Task: estimate the r²SCAN result for Nb9Pt4Ge in I4/mcm.
Answer: states at Fermi level with spin-orbit coupling 0.77 per eV per atom

Q: What does r²SCAN give for MnPt9Ge2 in P4/mmm?
A: The states at Fermi level with spin-orbit coupling is 0.49 per eV per atom.